{"compound": "pristine (001) facet of C54-type TiSi2", "system": "surface Ti atom (bonded to 6 Si, and to N of the adsorbate; 0.1 Å below the adsorbate-free surface's top heavy atom) beside adsorbed atomic N, adsorption density 0.64 nm⁻²", "method": "PBEsol ΔSCF on r2SCAN+rVV10 geometries", "remark": "its lab check passed, but had no case like this; the thin slab distorts; the surface is metastable, as it has a lower form; its calibration, in a metal, may not carry over", "core-level Ti 2p3/2 binding energy (from the Fermi level, calibrated to one measured line) [eV]": 453.86}
{"compound": "bare TiN(100) surface", "system": "surface Ti atom (bonded to 5 N, and to O of the adsorbate; 0.1 Å above the adsorbate-free surface's top heavy atom) beside intact adsorbed benzaldehyde, adsorption density 0.86 nm⁻²", "method": "RPBE ΔSCF on r2SCAN+rVV10 geometries", "remark": "its lab check passed, but had no case like this; its calibration, in a metal, may not carry over", "core-level Ti 2p3/2 binding energy (from the Fermi level, calibrated to one measured line) [eV]": 455.38}